DFT results

When Si-site Ti at the symmetric tilt grain boundary with (114) boundary plane and [1-10] tilt axis in C11b WSi2 (area per solute atom of 0.82 nm²) is calculated with r²SCAN (remark: not checked against measurements), the segregation energy from a substitutional site in bulk WSi2 (negative if bound) (most stable site) is -1.48 eV.
When a two-atom system of uncharged Ne and Ta in free space (energies in the center-of-mass system, collision at zero impact parameter, lowest state found) is calculated with scalar-relativistic r²SCAN (remark: not checked against measurements; lacks spin-orbit coupling, which matters here), the distance of closest approach (at 1 eV) is 1.999 Å, the distance of closest approach (at 3 eV) is 1.737 Å, the distance of closest approach (at 10 eV) is 1.464 Å, the distance of closest approach (at 30 eV) is 1.215 Å, the distance of closest approach (at 100 eV) is 0.939 Å and the distance of closest approach (at 300 eV) is 0.715 Å.
We ran HSE06 on nitrogen incorporated on the oxygen sublattice in MgO (Fm-3m) (lowest-energy structure taken separately for each charge) (remark: the supercell may bias an open shell's anisotropy; not checked against measurements) and found that its lowest principal value of the elastic dipole (positive if it expands the crystal) (charge +1, Fermi level at the valence band top) is 2.3 eV, its middle principal value of the elastic dipole (positive if it expands the crystal) (charge +1, Fermi level at the valence band top) is 2.3 eV and its highest principal value of the elastic dipole (positive if it expands the crystal) (charge +1, Fermi level at the valence band top) is 9.2 eV.
When the aqueous equilibrium [In(H2O)6]³⁺ + CN⁻ ⇌ [In(CN)(H2O)6]²⁺ (ligand, in any protonation state: cyanide) is calculated with ωB97M-V/SMD//B3LYP-D4 with 12 explicit outer waters (remark: this method missed its lab check; the method's mean absolute error on like measurements is 1.8 log units), the log10 of the binding constant at 25 °C is 5.5 and the standard Gibbs energy of reaction at 25 °C is -31.4 kJ/mol.
We ran harmonic transition-state theory on optB88-vdW//rev-vdW-DF2 on the reaction IrF* → Ir* + F* on Ir(211) precovered with 7.3 CO per nm² (supercell area of 1.09 nm²) (remark: the same calculation in rev-vdW-DF2 missed its lab check on clean surfaces' barriers; the layer rearranges into a lower form than its reference; the layer has a lower arrangement that the search missed) and found that its log10 of the backward rate constant in s⁻¹ (300 °C, per site at unit coverages) is 10.7.
We ran r²SCAN+rVV10 on CF adsorbed on Si(100)-(2×1), with one Cl on each dimer atom (coverage 0.85 per nm², reacted: its C on 2 Si, inserted into a surface bond, and in the surface 1 Si-Si bond opened) (remark: not checked against measurements; other products may be lower) and found that its reactive adsorption energy from the gas (negative if exothermic) is -3.32 eV.
When off-center C_Re in AlRe2 (I4/mmm) is calculated with RPBE (remark: not checked against measurements), the formation energy relative to that of C's most stable site (extreme Re-rich limit, where a native defect costs no energy) is 1.50 eV, the formation energy relative to that of C's most stable site (extreme Al-rich limit, where a native defect costs no energy) is 0.63 eV and the formation energy relative to that of C's most stable site (chemical potentials midway between their two extremes) is 1.06 eV.
We ran r²SCAN on an extra Pb atom in amorphous SiO2 (charge +1, mean over cells' lowest sites) (remark: this method missed its lab check; a learned potential made the glass) and found that its distance from Pb to its nearest atom is 2.61 Å.